We ran DFT (r2SCAN) on La6ZnIn (I4/mmm) and found that its bulk elastic modulus is 34 GPa.
We ran r2SCAN+U+rVV10 on FeVCl₆ (C2/c) and found that its bulk elastic modulus is 19 GPa.
When C₁₇H₁₇NO (P2₁) is calculated with r2SCAN+rVV10, the bulk elastic modulus is 12 GPa.
We ran DFT (r2SCAN) on Ti5FeZn4 (P4/mmm) and found that its bulk elastic modulus is 121 GPa.
When PbAs2O6 (P-31m) is calculated with DFT (r2SCAN), the bulk elastic modulus is 130 GPa.
When Na₃P₃O₆N₃H₃·H₂O (C2) is calculated with DFT (r2SCAN), the bulk elastic modulus is 40 GPa.
We ran DFT (r2SCAN) on BaLaRh₂In₄ (Amm2) and found that its bulk elastic modulus is 63 GPa.
We ran DFT (r2SCAN) on Zr₃GeC (Cmcm) and found that its bulk elastic modulus is 153 GPa.
We ran DFT (r2SCAN) on BaGeO₃ (barium germanate) (P2₁2₁2₁) and found that its bulk elastic modulus is 56 GPa.
When LaRh₂IrAl₄ (R-3m) is calculated with DFT (r2SCAN), the bulk elastic modulus is 119 GPa.
We ran DFT (r2SCAN) on MoFePt6 (P4/mmm) and found that its bulk elastic modulus is 260 GPa.
We ran DFT (r2SCAN) on ScTi₂Pt₉ (P4/mmm) and found that its bulk elastic modulus is 244 GPa.